Computed values

Q: What does HSE06 give for AlB2-type ScZn₂?
A: The cell volume per atom is 17.6 Å³/atom.

Q: What does PET-OMat-S (machine-learned potential) give for Hf₂Cr₃Mn (space group R-3m) (+3.6% uniaxial strain along [11-20])?
A: The lowest optical phonon frequency at Γ (imaginary shown as negative) is 151.0 cm-1.

Task: estimate the LAK result for Be₂Cd₃Se₅ (space group R3m) (remark: doubtful: it includes the strain energy of another functional's geometry).
Answer: E_f -0.70 eV per atom

Task: estimate the PBEsol result for Na₂AgRhCl₆ (space group R3).
Answer: bulk modulus B_0 17 GPa